First-principles data

| Compound | Case | Method | Remark | Dispersion (1 s.d.) of zinc 2p core-level shifts among the 7 such sites occupied by zinc [eV] |
|---|---|---|---|---|
| non-crystalline InGaZnO₄ formed by cooling at 3 kelvin per picosecond | metal atom (of those within 4 Å) whose 1s level changes most at interstitial H (charge +1) | r2SCAN ΔSCF | not checked against measurements; a learned potential made the glass; most sites include a lasting rearrangement of the glass | 0.34 |